First-principles data

- single Au adatom at a close-packed step on Au(100): r²SCAN+rVV10 distance to the nearest Au atom (at the step's foot) 2.72 Å, Bader charge (at the step's foot) -0.07 e, magnitude of its Hirshfeld spin moment (at the step's foot) 0.00 μB